First-principles data

We ran HSE06 on Ta(O2)F5 (space group Imm2) and found that its sizes of the largest moments within atomic spheres (O) is 0.57 μB.